DFT results

Within r²SCAN+rVV10, the reaction C=C + HBr → C(Br)-CH of one molecule with one C=C bond in hydrogenated amorphous carbon (a-C:H, 36 at.% H, C$_{96}$H$_{54}$ cell) (at one 1.34 Å bond picked as typical, with the attacked C bonded to 1 H and 2 C, and the double bond's other C to 3 C at angles of 113° and 127° to the bond, at the transition state) (remark: the glass is a bond-switching model; the highest of 2 saddles) is found to have a Bader charge of the attacked C of -0.07 e, a Bader charge of the double bond's other C of -0.02 e, a Bader charge of the molecule's Br of -0.59 e and a Bader charge of the transferred H of 0.20 e.